TiW₂CrN₄ (P-6m2) by HSE06 (remark: doubtful) => net spin moment 0.29 μB per atom
Cd₂Zn₂S₃Se (P3m1) by LDA => CBM effective mass 0.11 m0
HfWSe₄ (P2/m) by rVV10 => electronic density of states near the Fermi level (within about 0.2 eV) 0.567 states/eV per atom, polycrystalline shear modulus in the Voigt-Reuss-Hill approximation 26.34 GPa, Hill-averaged Young's modulus 64.99 GPa, Poisson's ratio (Hill) 0.233
Cs₄Mg₂SnSi (Amm2) by PBE0-1/3 => calculated min. direct gap 1.605 eV
Ca₃AsClBr₂ (P4/mmm) by SevenNet-0+D3(BJ) (machine-learned potential) => volume per atom 28.2 Å³ per atom
RuFe₈ (I4/mmm) by r²SCAN (remark: doubtful) => optical reflectivity at a wavelength of 589 nm 65.98 %, n at 589 nm 2.923, imaginary part of the refractive index at 589 nm 4.356, n at 193 nm 0.968, imaginary part of the refractive index at 193 nm 2.266
InGaS3 (Cmc21), +2.4% biaxial strain in the (010) plane, other dimensions held by SevenNet-l3i5+D3(BJ) (machine-learned potential) => E(ε) − E(0) 10.33 meV/atom, mean in-plane normal stress in the tension-positive convention 2.949 GPa
MoMn₂Al₅ (I4/mmm) by HSE06 => net spin moment 0.85 μB per atom